Computed values

## CoCp2 adsorbed on chlorinated monoclinic HfO2(-111), with 2.3 terminal Cl and 6.9 bridging Cl per nm², coverage 0.76 per nm², intact
r2SCAN+rVV10 results
remark: not checked against measurements; the gap nearly closes, so it's sensitive to the cell and method
adsorption energy (negative if bound): -0.70 eV

## alpha-quartz SiO2, magnesium–lithium complex (Mg_Si–Li_i), net spin 2 μB at charge +1 and 1 μB at charge 0
DD-r2SCAN results
remark: the spin is unsure; such barriers missed their lab check, and real ones can be far lower
Marcus capture barrier (hole capture at charge 0): 0.30 eV